HSE06 on r²SCAN geometries run on SiC (space group No. 186), iron on the silicon sublattice at the Si core of a basal 30° Shockley partial, 4H polytype, Burgers vector 1/3⟨1-100⟩, line along ⟨11-20⟩, glide plane (0001), core structure: glide set, with its core atoms paired along the line, one defect per 12.3 Å of line (remark: not checked against measurements) finished: transition level above the bulk valence band (+1/0, in the bulk) = 0.41 eV, transition level above the bulk valence band (0/-1, in the bulk) = 0.88 eV, transition level above the bulk valence band (-1/-2, in the bulk) = 2.86 eV
LAK on r²SCAN geometries run on InGaZnO4 (R3m) with Ge on 25% of the Zn sites (3.1×10²¹ cm⁻³), crystal with Ga and Zn in separate layers, periodic array of neutral dopants, at the undoped r2SCAN lattice, site symmetry m, no spin-orbit coupling (remark: not checked against measurements; the host is distorted throughout the cell) finished: band velocity relative to the undoped band's (corrected for the array's band folding, conduction band, at the level that one electron per dopant would reach) = 0.89, spectral weight kept by the unfolded band (conduction band, at the level that one electron per dopant would reach) = 70 %, share of the band on Ge (conduction band, at the level that one electron per dopant would reach) = 4.8 %, share of the band on the replaced atom before doping (conduction band, at the level that one electron per dopant would reach) = 2.0 %
HSE06-D3(BJ) on r²SCAN+rVV10 geometries run on single sulfur atom on a pristine suspended single-layer 1H-WSe2 membrane (remark: barely checked against measurements; a lower state that displaces an atom of the sheet isn't counted) finished: binding energy (at its deepest site, against the free atom, positive if bound) = 1.73 eV
RPBE on r²SCAN geometries run on Ag_Ir in a-Ir45Ta55, average over sites (remark: not checked against measurements; a learned potential made the glass; only 2 sites gave a value) finished: substitution energy (against bulk Ag and bulk Ir) = 1.91 eV
PBEsol run on Gd-doped polar orthorhombic Hf0.75Zr0.25O2 (Pca2₁) with Gd on 12.5% of cation sites and charge-compensating vacancies on 3.12% of O sites, fully relaxed, one Hf21Zr7Gd4O62 SQS, lowest unconstrained polarization switching pathway found for 32 f.u. (remark: not checked against measurements; its saddle is one of uniform reversal) finished: switching barrier = 34.3 meV per formula unit
ωB97M-V/SMD//B3LYP-D4 run on the aqueous cleavage of the Ge-O bond of Ge(OH)3-OH by F⁻, 3 further explicit waters, etchant at 1 mol/L, associative path (remark: this method missed its lab check) finished: electronic energy of the intermediate relative to the separated reactants (adduct) = -70.6 kJ/mol, electronic energy of the second transition state relative to the separated reactants (Ge-O breaks and 2 H transfers) = -0.6 kJ/mol, electronic energy of the product complex relative to the separated reactants = -28.1 kJ/mol
r2SCAN run on VAl3 (space group No. 139), D0₂₂, [100] uniaxial-stress tension (transverse and shear stresses zero) (remark: run without spin, though a magnetic state lies lower at the highest stress; past the first instability in r2SCAN) finished: transverse strain (along [010], at 13.8% tensile strain) = -6.1 %, transverse strain (along [010], at 15% tensile strain) = -7.2 %, transverse strain (along [010], at 15.6% tensile strain) = -7.7 %, transverse strain (along [010], at 16.2% tensile strain) = -9.8 %, transverse strain (along [010], at 17.5% tensile strain) = -19.5 %
one-shot HSE06 on r²SCAN+rVV10 orbitals and geometries run on unsupported ultrathin film of rutile-phase GeO2 (P42/mnm) consisting of 4 cation planes parallel to (110), 1 × (one O → 2 Cl) per face, 2×1 cell, 36 Å² (remark: not checked against measurements; the k-mesh can miss a band edge) finished: ionisation energy (mean of both faces) = 8.86 eV, electron affinity (mean of both faces) = 5.43 eV, computed band gap (counting any surface states) = 3.44 eV
HSE06 run on W_Ga + H near the interface of amorphous Al2O3 on amorphous InGa3Zn2O8, distance from interface 1 into the amorphous InGa3Zn2O8: 6.4 Å (remark: one site in one model; includes a wider rearrangement of the stack; an unsure charge correction; not checked against measurements) finished: binding energy (positive if bound) relative to a free H atom (charge +3 before and after) = 3.45 eV, binding energy (positive if bound) relative to a free H atom (Fermi level at the VBM of amorphous InGa3Zn2O8) = 5.91 eV, binding energy (positive if bound) relative to a free H atom (Fermi level at mid-gap of amorphous InGa3Zn2O8) = 4.47 eV, binding energy (positive if bound) relative to a free H atom (Fermi level at the CBM of amorphous InGa3Zn2O8) = 3.25 eV
HSE06 run on β-Si3N4, substitutional Tc impurity at the Si site (TcSi), total magnetic moment 1 μB for q = -2 and 0 μB for q = -3, metastable configuration at q = -3 (remark: one charge is never the lowest (negative U); a lower electronic state was found; such values missed their lab check) finished: emission width at 0 K (hole capture at charge -3) = 0.50 eV
r2SCAN run on amorphous oxide of In and Zn in the atomic ratio 5:1, O atom (bonded to 3 In; 2.82 Å from the defect) at two interstitial H from a split H2 (charge 0; as one H on metal and a hydroxyl; the metals nearest to either H are In at 1.8 Å, Zn at 2.3 Å, In at 2.6 Å, In at 2.8 Å and In at 3.2 Å) (remark: not checked against measurements; a learned potential made the glass; with the core hole its sign may differ) finished: initial-state O 1s binding-energy shift (relative to its element's mean in the defect-free film) = -0.26 eV, initial-state O 1s binding-energy shift (relative to the same atom without the defect) = 0.19 eV
HSE06 on r²SCAN geometries run on amorphous In-Ga-Zn oxide (In:Ga:Zn = 1:4:1), Ga atom (bonded to 4 O at 1.83 to 1.87 Å), defect-free, quenched sample 4 (remark: such values missed their lab check; a learned potential made the glass) finished: quadrupole coupling C_Q of ⁷¹Ga = -10.6 MHz
rev-vdW-DF2//r²SCAN+rVV10 run on initially unpassivated GaN(10-10) with hydrogen adsorbed to an areal density of 2.0 atoms/nm², reaction H(g) → H(surface), periodic surface cell, 0.99 nm² in area (remark: not checked against measurements) finished: mean reaction energy (from zero up to this coverage) = -3.29 eV
r²SCAN+rVV10 run on free-standing (001) slab of polar orthorhombic (Pca21) HfO2 with 6 cation layers, 26 Å² surface cell, each face with 1 O replaced at 2 F per O, polar along [001], faces identified by polarization as cut (remark: not checked against measurements; the film left that phase as it relaxed, and what it became depends on the search) finished: change from the bulk in the spacing between cation layers 1 and 2 (counted from the polarization's positive face) = 4.2 %, change from the bulk in the spacing between cation layers 2 and 3 (counted from the polarization's positive face) = 3.4 %
PBEsol ΔSCF on r²SCAN geometries run on zircon-type HfSiO4, Ti–F complex (TiHf–FO), charge +1, atom: Ti with 7 O at 1.94 to 2.27 Å, part of the defect (remark: such values missed their lab check, which had only other elements; less sure, as charge may have moved towards the hole) finished: core-level Ti 2p binding-energy shift (relative to Ti on Hf's site at charge 0) = 0.41 eV
r2SCAN run on amorphous oxide of In and Ga in the atomic ratio 3:1, O atom (bonded to 3 In and 1 Ga; 3.73 Å from the defect) at an O vacancy with one H 3.2 Å away (charge -1; as H on metal; the missing O was bonded to 4 In; the metals nearest to the vacant site are In at 1.8 Å, In at 1.8 Å, In at 2.4 Å, In at 3.8 Å and In at 3.8 Å) (remark: not checked against measurements; a learned potential made the glass; metals trap two of the electrons, and in HSE06 such forms are almost never as stable as charge +1; without the cell's charged background, about 0.2 eV higher per unit of positive charge; with the core hole its sign may differ) finished: initial-state O 1s binding-energy shift (relative to its element's mean in the defect-free film) = -0.21 eV, initial-state O 1s binding-energy shift (relative to the same atom without the defect) = -0.20 eV
rev-vdW-DF2 run on amorphous SiO2 surface with 4.1 OH groups per nm², band of the antisymmetric deformation of CH3 bonded to C (mixed with the scissor of CH2 bonded to two C; 2 modes per cell) at the reacting site after the step O-H* + O-Si(nPr)Cl2* → (O)2Si(nPr)Cl* + HCl (earlier: Si(nPr)Cl3 binds at O-H and loses Cl as HCl), computational cell 1.5 nm² in area (remark: such values missed their lab check in r2SCAN+rVV10; one small patch, and a learned potential made the glass; the product may have lower forms) finished: harmonic wavenumber (intensity-weighted mean) = 1446 cm-1
r²SCAN+rVV10 on r²SCAN geometries run on AlN (space group No. 186), cleavage along the (0001) plane, wurtzite-type, stepped fracture surface in a 6.21 Å × 6.21 Å cell with 60° between the cell vectors (remark: not checked against measurements; may depend on the slab's thickness) finished: relaxed work of separation (both faces together, for the lowest structure found in r2SCAN) = 6.41 J/m²
RPBE on rescaled PBEsol geometries run on Co (space group No. 225), atomic chlorine adsorbed on the (111) surface, unreconstructed stepped (332) surface, 11.3 Å wide terraces, close-packed B steps with triangular microfacets, Cl adsorbed in fcc hollows at the terrace center every 7.3 Å parallel to the step, each bound to 3 terrace Co (remark: not checked against measurements) finished: energy relative to its best terrace site = 0.01 eV
r²SCAN + a Boltzmann size-effect model run on Pd3Be (space group No. 63), (111) single crystal, transport along [1-10], fully diffuse surface scattering (p = 0) (remark: not checked against measurements; its bulk resistivity comes from a calculation that missed its lab check) finished: square-wire resistivity at 295 K (5 nm wide) = 31.1 μΩ cm, square-wire resistivity at 295 K (10 nm wide) = 18.2 μΩ cm, square-wire resistivity at 295 K (20 nm wide) = 11.6 μΩ cm
r²SCAN+rVV10//rev-vdW-DF2 run on SiH3 adsorbate on RuSi(110) in the CsCl structure, terminated by both Ru and Si, carrying 8.2 preadsorbed Si per nm², slab area 0.97 × 10⁻¹⁴ cm² per cell (remark: the same calculation in rev-vdW-DF2 missed its lab check on clean surfaces; a pose with a barely broken bond is lower; an adsorbed state may be short-lived) finished: formation energy (against SiH4(g) and H2(g)) = -0.80 eV, change in adsorption energy from the clean surface (positive if weaker) = 0.66 eV
HSE06 run on H_i near the Si3N4/Al0.25Ga0.75N interface, both polar faces of Al0.25Ga0.75N, 2.0 Å into Al0.25Ga0.75N from interface 2, N face (000-1) of Al0.25Ga0.75N against Si3N4, bonded to 1 N at charge +1 and to 3 Al at charge -1 (remark: one site in one model; a metastable level; this method missed its lab check) finished: transition level above valence band of Al0.25Ga0.75N (0/-1) = 1.84 eV, transition level below conduction band of Al0.25Ga0.75N (0/-1) = 1.88 eV, transition level above valence band of amorphous Si3N4 (0/-1) = 1.38 eV, transition level below conduction band of amorphous Si3N4 (0/-1) = 3.07 eV
RPBE//rev-vdW-DF2 run on the reaction Pt(CH3)3(Cp)* → Pt(CH3)2(Cp)* + CH3* on Si-terminated PtSi(011) (axes b < a < c) precovered with 17.7 Pt per nm², 1.58 nm² cell (remark: the barrier may be far too high, as the path may not begin at the reactant's lowest pose) finished: energy of the transition state relative to the gas-phase reactant = 1.06 eV
r²SCAN-D4//ωB97X-D3(BJ) run on gas-phase reaction Ga(NH2)F2 + NH3 → Ga(NH2)2F + HF finished: reaction enthalpy at 298 K = 47.6 kJ/mol